DFT results

formula; theory; remark; result
DyCl₃ (001) covered by InP (100), coincidence cell 2; r2SCAN+rVV10; -; "work of separation 0.181 J/m²; shortest distance across 3.15 Å; interface dipole 0.386 eV"
GeSe (100) covered by Ta (110), coincidence cell 2; r2SCAN+rVV10; -; "shortest distance across 2.53 Å; interface dipole 1.19 eV"
F-43m TmNiSb(110) on I-42d CuGaS2(110); r2SCAN+rVV10; -; "work of separation 1.44 J/m²; shortest distance across 2.26 Å; interface dipole -1.26 eV"
Tb₂O₃–4H-SiC interface; r2SCAN with hybrid band edges; "a learned potential made the glass; 4f levels left out"; hole barrier 2.43 eV
BaNiF₆ (101̄0) covered by CaWO₄ (112); r2SCAN+rVV10; -; "work of separation 0.587 J/m²; shortest distance across 2.30 Å; interface dipole 0.163 eV"
interface between Sn and Ga₂AsSb (001); r2SCAN with HSE06 band edges; "this method failed a lab check: a barrier's change between two contacts on one III–V crystal; this method failed a lab check: a barrier's change between two nitrides or other such compounds on Si or Ge"; "electron barrier 0.124 eV; hole barrier 0.287 eV"
NdS (100)/Bi₂O₂Se (103); r2SCAN+rVV10 with HSE06 band edges; "this method failed a lab check: a barrier's change between two metals on one substrate; 4f levels left out"; "electron barrier -0.829 eV; hole barrier 1.78 eV"
graphite/ML MoTe₂ junction; r2SCAN+rVV10 with HSE06 band edges; this method failed a lab check: a barrier's change between two contacts, against spectra; "electron barrier 0.882 eV; hole barrier 0.494 eV"
interface between ScSi and AlAs (110); r2SCAN with HSE06 band edges; "this method failed a lab check: a barrier's change between two contacts on one III–V crystal; this method failed a lab check: a barrier's change between two nitrides or other such compounds on Si or Ge"; "electron barrier 0.766 eV; hole barrier 1.23 eV"
CsF (110)/BaSnO₃ (110) stack, coincidence cell 3; r2SCAN+rVV10 with HSE06 band edges; -; "valence offset (film less substrate) -1.03 eV; conduction offset (film less substrate) 3.73 eV"
1L-MoSTe/1L-ZrSeS; r2SCAN+rVV10; unreliable, as it has next to no gap; "binding energy 16.2 meV/Å²; spacing 3.61 Å; interface dipole -0.487 eV"
TeO₃ (011̄2)/TlCl (110) stack; r2SCAN+rVV10 with HSE06 band edges; -; "valence offset (film less substrate) -2.63 eV; conduction offset (film less substrate) -1.75 eV"